Simulation summary

According to HISS, V_O + H near the interface of o-Hf0.5Zr0.5O2(100) on amorphous Al2O3 (0.7 Å into the a-Al2O3 from interface 1) (remark: one site in one model; shallow levels aren't counted; the passivant doesn't stay bonded at the defect; its depth differs with its charge) has a thermodynamically stable charge state at E_F = E_VBM of orthorhombic Hf0.5Zr0.5O2 of 3 e and a favoured charge state with the Fermi level at the conduction band edge of orthorhombic Hf0.5Zr0.5O2 of 1 e.
According to PBEsol ΔSCF on r2SCAN geometries, a Ba-for-Hf substitution next to a Sr-for-Hf substitution in m-hafnia (charge -2, on the O site with 3 Hf at 2.04 to 2.14 Å, atom: O with 1 O at 1.48 Å, 1 Hf at 2.09 Å, 1 Ba at 2.62 Å and 1 Sr at 2.88 Å, part of the defect) (remark: such values missed their lab check; less sure, as charge may have moved towards the hole) has an O 1s XPS chemical shift vs. the mean of all oxygen sites in the defect-free crystal of 1.72 eV.
According to PBEsol on rescaled r2SCAN geometries, a free-standing 0.63 nm diameter [111] nanowire of Nb3Al (Pm-3n) (16 atoms per repeat, as Al4Nb12, 300 K, current along the wire) (remark: not checked against measurements; partly reconstructed from the ideal cut; functionals differ widely on its moments; its moments gain little, and may vanish with more k-points; gapped, so only thermal carriers conduct and the value is very unsure) has a conductance in the ballistic limit of 0.407 G₀, a ballistic conductance per unit cross-sectional area of 0.103 ×10¹⁵ S/m², a ballistic conductance per area normalized to the bulk value of 0.102 and an electrical conductivity normalized to the bulk value for the same constant relaxation time of 0.0411.
According to PBEsol on HSE06 geometries, a P-for-Si substitution next to the Si vacancy in zinc-blende silicon carbide (3C polytype, charge -1, spin 1, about Cs symmetry, nucleus: Si with 4 C at 1.82 to 1.91 Å, 3.67 Å from the atom with the most spin) has a spin-up minus spin-down electron count in the atom's Voronoi cell of 0.009 electrons.
According to HSE06 hybrid DFT, C_Si near the 4H-SiC(11-20)/SiO2 interface (at a depth of 2.1 Å in amorphous SiO2 from interface 2, 4-fold coordinated by O) (remark: one site in one model; includes a wider rearrangement of the stack; involves a charge that breaks a bond of the interface's own; this method missed its lab check) has a position of the 0/-1 charge transition level relative to the valence-band maximum of 4H-SiC of 1.72 eV, a depth of the 0/-1 charge transition level below the conduction band edge of 4H-SiC of 1.42 eV, a defect level (0/-1) above E_V of a-SiO2 of 3.87 eV and a CTL (0/-1) depth below the a-SiO2 CBM of 3.60 eV.
According to r2SCAN on HSE06 geometries, a Ga-for-Zr substitution next to a Ti-for-Zr substitution in monoclinic zirconium dioxide (charge 0, spin 1/2, about C1 symmetry, nucleus: O with 1 Ga at 1.99 Å and 3 Zr at 2.22 to 2.40 Å, 2.59 Å from the atom with the most spin) (remark: a lower, rearranged state exists; in a test radical the isotropic part was over 25% off the all-electron value) has a ¹⁷O Fermi contact term of -11.4 MHz and a ¹⁷O anisotropic HFCC A_aniso (A∥ = A_iso + 2A_aniso) of -10.3 MHz.
At the HSE06 on r2SCAN geometries level, an In atom (neighbours O at 2.05, 2.06, 2.06, 2.27 and 2.57 Å; H at 2.20 Å; nearest metal Ga at 3.18 Å; 2.2 Å from the defect) at an O vacancy holding one H (charge 0; as H on metal; the missing O was bonded to 1 In and 2 Ga; nearest metals Ga at 1.7 Å, Ga at 1.9 Å, In at 2.4 Å, Ga at 3.4 Å and Zn at 3.5 Å) in amorphous phase of In-Ga-Zn-O with 1:4:1 cation stoichiometry (remark: a learned potential made the glass; it may ionize in a larger cell; this form is never the stable one in HSE06) shows a s-orbital spin population in the atom's PAW sphere of 0.010 electrons, a p-orbital spin population in the atom's PAW sphere of 0.009 electrons and a local d spin magnetization in the PAW sphere of 0.003 electrons.
According to DFT (PBEsol), the band of the bend of OH bonded to Si (mixed with the Si-O stretch of OH bonded to Si; the higher in wavenumber of 2 such; one mode per cell) at the reacting site before the step O-HfCl3* + tBuOH → O-HfCl2(OtBu)* + HCl (earlier: HfCl4 binds at O-H and loses Cl as HCl) on α-cristobalite SiO2(101) slab bearing 4.9 single silanols (≡Si-OH) per square nanometer of surface (1.6 nm² surface cell) (remark: not checked against measurements) has a per-cell infrared absorption intensity for light polarized normal to the surface of 57 km/mol.
At the binary-encounter-Bethe (BEB) theory on G0W0 levels//ωB97X-D3(BJ) level, gaseous OsBr (name: osmium monobromide) (remark: not checked against measurements) shows a total electron-impact ionization cross section at the peak of 12.1 Å² and an electron energy at which the ionization cross section peaks of 60 eV.
At the r2SCAN meta-GGA level, a Mg-for-Hf substitution next to a H interstitial in ordered Hf0.5Zr0.5O2 (Pc, No. 7) (spin magnetic moments of 1 and 0 μB in charge states 0 and -1, respectively, metastable in charge state 0) (remark: one charge is never the lowest (negative U); such barriers missed their lab check, and real ones can be far lower) shows a classical activation energy for electron capture at charge 0, from the CC diagram of 1.39 eV.
At the LAK on r2SCAN geometries level, an In atom (bonded to 6 O; to 5 O without the defect; 2.77 Å from the defect) at interstitial H (charge +1; as a hydroxyl; nearest metals In at 2.7 Å, In at 2.8 Å, In at 3.0 Å, Ga at 3.2 Å and Ga at 3.3 Å) in InGaZnO4 in a low-density amorphous state at 5.53 g/cm³ (remark: such values missed their lab check, which had only other elements; a learned potential made the glass; includes a lasting rearrangement of the glass) shows a ¹¹⁵In NMR quadrupolar coupling parameter C_Q of -194 MHz.
According to r2SCAN+rVV10, the band of the rock of NH2 bonded to Ga (mixed with the wag of NH2 bonded to Ga and Hf; twist of NH2 bonded to Ga and Hf; the higher in wavenumber of 2 such; one mode per cell) at the reacting site after the step N-H* + HfCl4 → N-HfCl3* + HCl on NH2/H-terminated GaN(10-10) (one NH2 on each surface Ga, one H on each surface N) (1.0 nm² surface cell) (remark: not checked against measurements; the product may have lower forms) has a per-cell infrared absorption intensity for light polarized normal to the surface of 4.4 km/mol.
According to RPBE on rescaled r2SCAN geometries, a free-standing 0.8 nm diameter [110] nanowire of HfN (Fm-3m) (14 atoms per repeat, as Hf7N7) (remark: not checked against measurements) has an energy ΔE above the bulk crystalline phase (T = 0 K) of 0.779 eV per atom and an effective surface energy γ_eff at 0 K (excess energy per nominal area) of 2.14 J m-2.
At the r2SCAN-D4//rev-vdW-DF2 level, solid Ru(C9H5F3N3)2(CO)2 (C9H5F3N3 has SMILES FC(F)(F)c1cc(-c2ccccn2)[n-]n1) (molecular lattice, primitive orthorhombic, sp. gr. Pbca, Z = 8) (remark: the same calculation in rev-vdW-DF2 missed its lab check on differences between like compounds) shows a static sublimation energy without vibrational contributions of 167.2 kJ mol⁻¹, a latent heat of sublimation at 298 K, estimated by subtracting 2RT from the static energy of 162.3 kJ mol⁻¹ and a D4 dispersion contribution to the static sublimation energy of 97.5 kJ mol⁻¹.
According to r2SCAN+rVV10//rev-vdW-DF2, the splitting of surface-bound NbBr5 into adsorbed NbBr4 and one bromine adatom on the silicon-terminated (10-12) face of NbSi2 precovered with 5.2 iodine atoms per square nanometer (supercell area of 1.53 nm²) (remark: the same calculation in rev-vdW-DF2 missed its lab check on clean surfaces' barriers; the saddle has no imaginary mode on a rigid slab; the surface itself rearranges; the layer rearranges into a higher form than its reference, and a lower one may exist; it binds differently on the clean surface) has an E_TS(covered) − E_TS(clean), both relative to the gas phase of 3.16 eV.
According to rev-vdW-DF2, Al(CH3O)/D0_23-ZrAl3(110) (Al-terminated) has a net adsorbate charge (Bader partitioning of the electron density) of -0.43 e, an adsorption-induced work function change at a coverage of one adsorbate per 1.47 nm² of -0.40 eV and a highest harmonic wavenumber of the adsorbate of 3022 cm⁻¹.
According to r2SCAN meta-GGA, amorphous tin zinc oxide (Sn:Zn = 2:1 in atomic ratio) with interstitial hydrogen (E_F at the CBM, referenced to ½H2) (remark: a learned potential made the glass; not checked against measurements; some of its traps are shallow in r2SCAN, and may ionise in a larger cell) has a SD of E_form over sites (charge state -1) of 0.55 eV.
According to HSE06 on r2SCAN geometries, a Zn atom (bonded to 4 O; 2.89 Å from the defect) at an O vacancy (charge 0; the missing O was bonded to 2 In and 2 Zn; nearest metals Zn at 1.5 Å, Zn at 1.6 Å, In at 2.3 Å, In at 2.6 Å and Zn at 2.9 Å) in amorphous In-Zn oxide (In:Zn = 1:2) (remark: such values missed their lab check; a learned potential made the glass) has a C_Q(⁶⁷Zn) of -30.8 MHz.
According to r2SCAN+rVV10, Bi3/Al(111) (lowest-energy structure found, unreacted with the surface) (remark: this method missed its lab check) has an energy released per atom when isolated adatoms aggregate into the cluster (positive if exothermic) of -0.12 eV, a ΔE for detaching one adatom to infinite separation on the surface of -0.16 eV and an average binding energy per atom of the supported cluster, free-atom reference (positive = bound) of 2.73 eV.
At the LDA on r2SCAN+rVV10 geometries level, I41/amd TiO2 (anatase) as a freestanding (101) slab 6 cation layers thick (2×1 cell, bare, 2 N on O sites and 1 O vacancy per 39 Å² cell, dopants in the second cation layer) (remark: the same calculation in r2SCAN+rVV10 missed its lab check) shows a segregation energy relative to the middle of the film (negative if favorable) of -0.002 eV per N.
At the r2SCAN on r2SCAN+rVV10 geometries level, an O atom (bonded to Ru) of intact adsorbed RuO4 on clean In0.5Ga0.5As(110) slab (adsorbed at an areal density of 0.69/nm²) (remark: the alloy is an ordered stand-in; a bond of the surface opens; less sure, as electrons probably drifted into a level that the hole pulls down) shows a Bader charge on O in the core-hole state, including the charge of the hole of -0.43 e and a Bader electrons gained by the adsorbate upon core-hole creation (overestimates the charge transfer) of 0.73.
According to LAK on r2SCAN geometries, an O atom (bonded to 2 Ga and 1 Zn; 3.24 Å from the defect) at an O vacancy holding one H (charge +1; as H on metal; the missing O was bonded to 1 Ga and 3 Zn; nearest metals Zn at 1.6 Å, Ga at 2.3 Å, Zn at 2.5 Å, Ga at 3.0 Å and Zn at 3.2 Å) in amorphous In-Ga-Zn oxide (In:Ga:Zn = 1:3:6) (remark: such values missed their lab check; a learned potential made the glass) has a ¹⁷O quadrupole coupling constant (C_Q) of 4.25 MHz.
According to r2SCAN+rVV10, the etch step ClF3(g) → Cl (on 1 Ta) + 3 F (each on 1 Ta) (ClF3 breaking its Cl-F bond) on bare TaC(100) (1.29 nm² cell) (remark: not checked against measurements) has an energy change from the separated reactants to the product of -13.75 eV.
At the r2SCAN+rVV10 level, the etch step *TaCl + *Cl → TaCl2(g) (the Ta is an adatom, and takes Cl from the terrace) on Ta(110) with its terrace covered by 0.8 Cl per nm² (1.23 nm² supercell) shows a Ta-Cl separation at the saddle point (bond formed in the reaction) of 2.82 Å and a lower bound on the magnitude of the transition-state imaginary frequency of 18 cm⁻¹.